Simulation summary

Within rev-vdW-DF2, a substitutional Si impurity at a lattice site 1.8 Å beneath the (100) surface of Ir (remark: the real surface reconstructs, unlike this one) is found to have a height of the silicon atom over the uppermost atoms of the pristine surface of -1.81 Å, a Δr(Si) relative to the lattice site of 0.01 Å, a Si–Ir NN distance of 2.57 Å, a Bader effective charge of Si of 1.11 e and a Δr_max (host atoms) of 0.08 Å. Within rev-vdW-DF2, a substitutional Si impurity at a lattice site 0.7 Å beneath the (101̄0) surface of Ru is found to have a height of the silicon atom over the uppermost atoms of the pristine surface of -0.63 Å, a Δr(Si) relative to the lattice site of 0.06 Å, a Si–Ru NN distance of 2.60 Å, a Bader effective charge of Si of 0.31 e and a Δr_max (host atoms) of 0.02 Å. Si substituting for one Mo atom at a depth of 1.5 Å in Si-terminated Mo₃Si(110) (Si does not stay on-site when relaxed) was studied in rev-vdW-DF2, where its height of the silicon atom over the uppermost atoms of the pristine surface equals -0.66 Å, its Δr(Si) relative to the lattice site equals 0.87 Å, its Si-to-nearest-Si distance equals 2.40 Å, its Si–Mo NN distance equals 2.48 Å, its Bader effective charge of Si equals -0.08 e and its Δr_max (host atoms) equals 0.12 Å. Within rev-vdW-DF2, Si substituting for one Al atom at a depth of 5.5 Å in Al-terminated γ-TiAl(110) ((hkl) based on the 4-atom cell) is found to have a height of the silicon atom over the uppermost atoms of the pristine surface of -5.56 Å, a Δr(Si) relative to the lattice site of 0.02 Å, a Si–Ti NN distance of 2.78 Å, a Si–Al NN distance of 2.79 Å, a Bader effective charge of Si of -1.63 e and a Δr_max (host atoms) of 0.06 Å. Within rev-vdW-DF2, Si in place of one Ti atom 1.3 Å below the Al-terminated Al3Ti(110) surface (Si relaxes off the site) is found to have a height of the silicon atom over the uppermost atoms of the pristine surface of -0.19 Å, a Δr(Si) relative to the lattice site of 1.06 Å, a Si–Al NN distance of 2.67 Å, a Bader effective charge of Si of -1.38 e and a Δr_max (host atoms) of 0.18 Å. Si-doped stepped Rh(211) (one dopant atom on the Rh site 4.5 Å below the surface) was studied in rev-vdW-DF2, where its height of the silicon atom over the uppermost atoms of the pristine surface equals -4.57 Å, its Δr(Si) relative to the lattice site equals 0.03 Å, its Si–Rh NN distance equals 2.63 Å, its Bader effective charge of Si equals 0.67 e and its Δr_max (host atoms) equals 0.05 Å. a substitutional Si impurity at a lattice site 4.1 Å beneath the (111) surface of Cu was studied in rev-vdW-DF2, where its height of the silicon atom over the uppermost atoms of the pristine surface equals -4.16 Å, its Δr(Si) relative to the lattice site equals 0.01 Å, its Si–Cu NN distance equals 2.54 Å, its Bader effective charge of Si equals 0.14 e and its Δr_max (host atoms) equals 0.03 Å. Within rev-vdW-DF2, Si in place of one Ti atom 0.2 Å below the Si/Ti-terminated Ti5Si3(0001) surface (remark: a whole plane shifted sideways, so it may depend on the slab's size) is found to have a height of the silicon atom over the uppermost atoms of the pristine surface of -0.47 Å, a Δr(Si) relative to the lattice site of 0.42 Å, a Si-to-nearest-Si distance of 2.63 Å, a Si–Ti NN distance of 2.73 Å, a Bader effective charge of Si of -0.69 e and a Δr_max (host atoms) of 0.35 Å.